LaTaO4 (Cmc21), interstitial O; r2SCAN with HSE06 band edges (remark: further charges may be stable; The perfect crystal gains by a distortion that a defect or a carrier set off in the larger supercell, so it is probably unstable at 0 K, and these numbers are for the undistorted form); transition level ε(0/2-) measured from the VBM: 2.18 eV; transition level ε(0/2-) measured down from the CBM: 2.73 eV
rhombohedral Y2Ir3Al (R-3m), (10-11) face, half a plane of Ir termination above Y; DFT (r2SCAN); vacuum work function: 3.13 eV
AgAuP3 (C2/m), (001) surface, ending in half a plane of Ag over P; DFT (r2SCAN); computed forbidden gap width at the crystal surface: 0.00 eV
GaSb, interstitial Hf diffusion, charge state +2, unpaired electrons: 2; DFT (r2SCAN) (remark: If the spin changes on the way, to 0 unpaired electrons, the barrier in r2SCAN could be as low as 1.38 eV); migration energy (Em) for three-dimensional transport: 1.60 eV